Simulation summary

With r2SCAN+rVV10, we obtain for a surface Mo atom (bonded to H, O and 10 Mo; 1.1 Å below the adsorbate-free surface's top heavy atom) beside intact adsorbed SiHMe3 on Mo(110), with half a layer of O in threefold hollows (2×1) (coverage 0.89 per nm²) (remark: at best metastable, as a reacted form is lower) an internuclear distance of the molybdenum-hydrogen bond of 1.99 Å, an internuclear distance of the molybdenum-oxygen bond of 2.06 Å, a lower end of the Mo–Mo bond-length range of 2.61 Å and a longest Mo-Mo bond distance of 3.21 Å.